Calculated properties

HSE06 on r²SCAN+rVV10 geometries predicts that polar orthorhombic (Pca21) ZrO2 with Sn on 6.25% of the cation sites and uncompensated vacancies on 3.12% of the O sites (stress-free, one quasi-random Zr30Sn2O62 cell, uniform polarization reversal with the polar and spacer layers swapping roles) (remark: not checked against measurements) has a ferroelectric switching energy barrier of 51.4 meV per formula unit.
optB88-vdW//rev-vdW-DF2 predicts that the reaction Si2H6* → SiH3SiH2* + H* on Si-terminated tetragonal MoSi2(112) precovered with 7.3 O per nm² (1.24 nm² cell) (remark: not checked against measurements; the surface itself rearranges; the layer rearranges into a lower form than its reference; the layer has a lower arrangement that the search missed; may include a further rebuilding of the surface) has a reaction energy with each species adsorbed separately of -0.70 eV.
CCSD(T)//ωB97X-D3(BJ) gives the gas-phase ion-pair formation e⁻ + ZnEt(NMe2) → ZnEt⁺ + NMe2⁻ + e⁻ (remark: not checked against measurements) a 0 K thermochemical threshold energy of 9.58 eV.
DFT (r2SCAN) predicts that the Rh-Rh contact between fcc (111) faces with interfacial B at 3.6 at/nm² (written bottom/top, close-packed rows ∥, the two leads aligned with each other) (remark: this method missed its lab check; an idealized interface; it has moments that may be an artifact) has a separation energy per unit area at the weakest plane of 4.34 J/m².